Computed values

NiPtCu12 (space group P-1, No. 2) by GFN1-xTB (tight binding) -> energy relative to the composition-weighted average of NiCu6 and PtCu6 in their C2/m forms -9.490 meV per atom